Computed values

Formula, Symmetry, Case, Method, Result, measured
zinc-blende InSb, F-43m, -, r2SCAN+rVV10, ρ 5.67 g cm⁻³; decomposition energy (negative if stable) -183 meV atom⁻¹; atomization energy per atom 2.92 eV atom⁻¹, "density 5.775 g/cm³ (cubic, 300 K), cohesive energy 542 kJ/mol (heats of formation)"
La2Sn2O7, Fd-3m, "temperature: 300, grain: 20, mass of: La, mass: 175.0", "Boltzmann equation in PET-MAD, on a structure that the potential relaxed and DFT didn't, with La's mass set to 175", "direction-averaged κ_L (20 nm grains, 300 K, MLIP phonon BTE, one element's mass altered) 2.35 W/m-K", -